Simulation summary

Within HSEsol, hexagonal Au3Zn(11-20) (space group No. 187) (7.3 Å thin film) (remark: doubtful: it includes the strain energy of another functional's geometry) is found to have an E_surf of 1.14 J m-2. Within HSE06, monoclinic Y3Zn2Si4(001) (space group No. 12) (15.7 Å thin film) is found to have a calculated electronic band gap of 0.00 eV.